Calculated properties

With LDA, we obtain for HfSnK2Te2Se2 (space group P2/m) (remark: doubtful: it includes the strain energy of another functional's geometry) an energy of mixing from K2SnHfSe4 and K2SnHfTe4 in the P2/m structure of 28.90 meV/atom.